According to hybrid DFT (HSE06), PtSn (#62) has a density of states within about 0.4 eV of the Fermi energy of 0.203 states/eV per atom and a highest Γ-point phonon frequency of the simulation cell of 198.4 cm⁻¹. According to PET-OMat-S (machine-learned potential), Zr3TiZn2N2 (#6) has an average volume per atom of 15 Å^3/atom.